formula; case; theory; remark; result
formation of RhCl2* and Cl* from RhCl3* on the Al/Rh-terminated RhAl(110) slab with CH3CH(CH2)CH3 preadsorbed at a surface density of 3.0 nm⁻²; A = 1.01 nm²; rev-vdW-DF2; the layer rearranges into a higher form than its reference, and a lower one may exist; "length of the breaking Rh-Cl bond in the transition state 2.74 Å; ν_imag of the transition state (magnitude, slab frozen) 104 1/cm; transition-state net Bader charge of the adsorbate -1.76 e; ΔE_ZPE‡ for the forward reaction -0.02 eV"
O-vacancy defect with NH added, near the a-SiO2/a-InGaZnO4 heterointerface; 0.3 angstroms inside the SiO2 (amorphous) from interface 1; HISS; "one site in one model; a nearby site is lower; a lower state of another sort isn't counted; the passivant doesn't stay bonded at the defect; includes a wider rearrangement of the stack; not checked against measurements"; "passivation reaction energy (exothermic negative), chemical potentials from N2 and H2 molecules, Fermi level at midgap of amorphous InGaZnO4 -0.66 eV; E_pass for NH3 passivation with H2 evolution, negative if exothermic, E_F = midgap of amorphous InGaZnO4 0.56 eV"